Computed values

compound  space group  system  measured  method  remark  result
TiIn<sub>2</sub>CaO<sub>6</sub>  R3  -  -  HSE12  -  calculated electronic band gap 4.78 eV
CaS  P63/mmc  +0.5% uniaxial strain along [11-20]  -  PBEsol on HSE06 bands with spin–orbit coupling  -  μ<sub>n</sub> (directional avg., T = 300 K) 51.64 cm²/(V s); electron mobility along the stress direction at 300 K 61.53 cm²/(V s); average electron mobility perpendicular to the stress at 300 K 46.69 cm²/(V s)
zinc-blende magnesium monoxide  -  -  MgO (fcc, Fm-3m): formation enthalpy -143.84 kcal/mol (298 K)  RPA@r²SCAN  -  ΔH<sub>f</sub> -2.92 eV/atom
Mo<sub>2</sub>W<sub>5</sub>Ta  I4/mmm  -  -  HSE06  -  calculated electronic band gap 0.00 eV
AuNiIrBa  R3m  at the lattice parameters of BaIrNiCu  -  r²SCAN  -  ⟨d<sub>NN</sub>⟩ 2.651 angstrom; average nearest-neighbor distance at the 6-coordinate Au site 2.605 angstrom
Cu<sub>2</sub>MgSiSeTe<sub>3</sub>  Cm  (001) plane strained biaxially by +1.5%  -  r²SCAN+D4  -  calculated electronic band gap 1.05 eV
GaAlSb2S6  R3m  -  -  r²SCAN+D3(BJ)  without LO-TO splitting  ω<sub>max</sub>(Γ) 394 1/cm
CaSr<sub>3</sub>Se<sub>8</sub>  P2  uniaxial strain ε = +0.8% along [001]  -  PET-MAD-S 1.6+D3(BJ) (machine-learned potential)  -  E<sub>strain</sub> 0.138 meV/atom; uniaxial stress σ (positive in tension) 0.198 GPa
BiNb<sub>6</sub>Sb  Pm-3  -  -  r²SCAN  -  volume 18.8 Å³ per atom
YAgSeTe  R-3m  -  -  r²SCAN+SOC  -  hole eff. mass (directional harmonic avg.) 0.438 m0
Hf2Rh6C  Fm-3m  -  -  PBEsol  -  Poisson's ratio (Hill) 0.301; isotropic aggregate V<sub>P</sub> 5.607 km/s; transverse elastic wave velocity in the polycrystal 2.989 km/s; Debye temperature derived from elastic moduli 414.0 K
ZrPb2  Cmcm  -  -  HSE06  without LO-TO splitting  ω<sub>max</sub>(Γ) 158 1/cm
Bi<sub>2</sub>V<sub>2</sub>ZrSc  I4mm  -  -  rev-vdW-DF2  -  volume 20.7 Å³ per atom
CdCu<sub>2</sub>SiSeSTe<sub>2</sub>  P1  -  -  HISS  -  volume 24.2 Å³ per atom
GaIn<sub>3</sub>AsSb<sub>3</sub>  R3m  -  -  LDA  -  volume 30.7 Å³ per atom
BaSr2MgO  P4/mmm  -  -  LAK  -  ΔH<sub>f</sub> -1.16 eV/atom